Calculated properties

| formula | symmetry | theory | result |
|---|---|---|---|
| Mg5In4 | I4/mmm, no. 139 | r2SCAN | permittivity at 633 nm (ε1) -39; permittivity at 633 nm (ε2) 21 |
| HfZr12Bi3 | Pmmm | r2SCAN | unscreened plasma energy of free electrons 2.47 eV; least unscreened plasma energy over polarisations 1.84 eV; lowest plasmon 16.84 eV; plasmonic quality −ε1/ε2 at 633 nm 0.14; sunlight absorbed by an opaque piece 39 %; daylight through a 10 nm film 22 % |
| ScWMoO6 | P-31c, no. 163 | HSE06 | theoretical band gap 2.1 eV |
| ScCmO4 | P4/mmm, no. 123 | r2SCAN | sizes of spin moments (with spin-orbit coupling, Cm) 5.21 μB; sizes of spin moments (with spin-orbit coupling, O) 0.21 μB; net spin moment (with spin-orbit coupling) 4.85 μB per formula unit |
| Mg2Pt3Zn4 | C2/m | r2SCAN | permittivity at 633 nm (ε1) -6.9; permittivity at 633 nm (ε2) 15 |
| CeB2C | R-3m | r2SCAN | colour CIELAB (L*) 74; colour CIELAB (a*) -4; colour CIELAB (b*) 3; colour CIELAB (C*) 5 |
| Na2WCl6 | P21/c, no. 14 | r2SCAN+U+rVV10 | mean Bader charge (Na) 0.89 e; mean Bader charge (W) 2.13 e; mean Bader charge (Cl) -0.65 e |
| RbNa2SbO4 | I-42m, no. 121 | r2SCAN | mean electron mass 0.48 m_e |
| Sc3Pd12Bi | P4/mmm, no. 123 | r2SCAN | mean interband ε2 from 800 to 2500 nm 30 |
| Sc2Fe3Si | P63/mmc | r2SCAN | volume 14 Å³/atom |
| CdFe2O4 spinel ferrite | - | r2SCAN+U | bulk over shear modulus 3.34; longitudinal sound speed 6.44 km/s; transverse sound speed 2.98 km/s; mean sound speed 3.36 km/s; Debye temperature 438 K; minimum lattice thermal conductivity 1.3 W/(m K) |
| BiPt2O4 | I41/a, no. 88 | r2SCAN | interband ε2 (3 eV) 2.8; interband ε2 (5 eV) 6.1 |
| CuInSiTe4 | I-4, no. 82 | r2SCAN+rVV10 | bulk modulus 34 GPa |
| K2CaCu6O2(AsO4)4 | C2 | r2SCAN+U | field gradient Vzz (K) 2.73 ×10²¹ V/m²; field gradient's asymmetry (K) 0.41; quadrupole coupling size (K) 3.98 MHz; highest NQR line (K) 2.05 MHz; field gradient Vzz (Ca) 3.49 ×10²¹ V/m²; field gradient's asymmetry (Ca) 0.16 |
| Y2Pt6B | P-3m1, no. 164 | r2SCAN | states at Fermi level with spin-orbit coupling 0.17 per eV per atom; cohesive energy with spin-orbit coupling 5.98 eV/atom |
| RuRh2Ga4 | I4/mmm, no. 139 | r2SCAN | field gradient Vzz (Ga) 9.24 ×10²¹ V/m²; field gradient's asymmetry (Ga) 0.41; quadrupole coupling size (Ga) 38.2 MHz; highest NQR line (Ga) 19.6 MHz |
| CsTlAg2Cl4 | I222, no. 23 | HSE06 | theoretical least direct gap 4.03 eV; theoretical band gap with spin-orbit coupling 3.33 eV; theoretical least direct gap with spin-orbit coupling 3.71 eV |
| SrRuSi3 | I4mm, no. 107 | r2SCAN | electrons per atom (filled shells, Ru 4d) 7.7; band centre from the Fermi level (filled shells, Ru 4d) -2.48 eV; electrons per atom (filled shells, Si 3p) 2.8; band centre from the Fermi level (filled shells, Si 3p) -3.36 eV |
| Li3ScP2 | P-3m1 | r2SCAN | distance to the next valence band 0.41 eV |
| MnRhAu2 | P4/mmm | r2SCAN | states at Fermi level with spin-orbit coupling 0.55 per eV per atom |
| LaY3(BO3)4 | R32, no. 155 | r2SCAN shifted to the HSE06 gap | refractive index at 589 nm (across c) 1.75; refractive index at 589 nm (along c) 1.70 |
| SrCr2SnO6 | R3, no. 146 | r2SCAN+U | largest spin moment within a sphere 2.44 μB |
| TlGdP4O12 | C2/c, no. 15 | r2SCAN | electrons per atom (filled shells, Tl 6s) 1.9; band centre from the valence band top (filled shells, Tl 6s) -1.91 eV; electrons per atom (filled shells, Tl 6p) 0.4; band centre from the valence band top (filled shells, Tl 6p) -2.92 eV; electrons per atom (filled shells, Gd 5d) 1.1; band centre from the valence band top (filled shells, Gd 5d) -3.75 eV |
| YRuRh2C | P4/mmm, no. 123 | r2SCAN | states at the Fermi level 0.68 per eV per atom |